Q: What does transition-state theory on r²SCAN+rVV10 give for the etch step (*Ge)2(*GeH)SiH + HCl(g) → (*Ge)(*GeH)SiHCl + *GeH (HCl breaking the Si-Ge back bond; Ge in place of three of the site's Si neighbours) on Si(100)-(2×1), with one H on each dimer atom (1.18 nm² cell) (remark: this method missed its lab check on barriers; a lower path may exist; other bonds change too)?
A: The log10 of the reaction rate per free site (s⁻¹) from the gas at 1 Torr and 25 °C is -17.4, the log10 of the reaction rate per free site (s⁻¹) from the gas at 1 Torr and 250 °C is -8.7, the log10 of the reaction rate per free site (s⁻¹) from the gas at 1 Torr and 600 °C is -4.0, the log10 of the rate constant (s⁻¹) from the adsorbed state at 25 °C is -10.8 and the log10 of the rate constant (s⁻¹) from the adsorbed state at 250 °C is -1.2.

Q: What does transition-state theory on HSE06-D3(BJ)//r²SCAN+rVV10 give for the etch step (*O)3Si(CF3) + HF(g) → (*O)2SiF(CF3) + *OH (HF breaking the Si-O back bond) on α-cristobalite SiO2(101) surface with 4.9 single silanols/nm² (in-plane cell area of 1.63 nm²) (remark: r2SCAN+rVV10 missed its lab check on barriers)?
A: The log10 of the reaction rate per free site in s⁻¹ from the gas phase at 1 Torr and 25 °C is -14.9, the log10 of the reaction rate per free site in s⁻¹ from the gas phase at 1 Torr and 250 °C is -7.5, the log10 of the reaction rate per free site in s⁻¹ from the gas phase at 1 Torr and 600 °C is -3.5, the log10 of the rate constant in s⁻¹ for reaction from the adsorbed state at 25 °C is -12.4, the log10 of the rate constant in s⁻¹ for reaction from the adsorbed state at 250 °C is -1.8 and the log10 of the rate constant in s⁻¹ for reaction from the adsorbed state at 600 °C is 3.8.

Q: What does transition-state theory on HSE06-D3(BJ)//r²SCAN+rVV10 give for the reaction SiH3CH3(g) → SiH3* + CH3* (dissociative adsorption; SiH3 goes to the Ge atom and CH3 to the Si atom) at the two atoms of one dimer (bare Si and bare Ge) on otherwise H-covered Si(001)-2×1 (2.36 nm² cell) (remark: r2SCAN+rVV10 missed its lab check on barriers)?
A: The log10 of the reaction rate per free site in s⁻¹ from the gas at 1 Torr and 400 °C is -4.3, the log10 of the reaction rate per free site in s⁻¹ from the gas at 1 Torr and 600 °C is -3.0, the log10 of the reaction rate per free site in s⁻¹ from the gas at 1 Torr and 800 °C is -2.0, the log10 of the reaction rate per free site in s⁻¹ from the gas at 1 Torr and 1000 °C is -1.4, the log10 of the rate constant in s⁻¹ from the adsorbed state at 400 °C is 1.9 and the log10 of the rate constant in s⁻¹ from the adsorbed state at 600 °C is 4.2.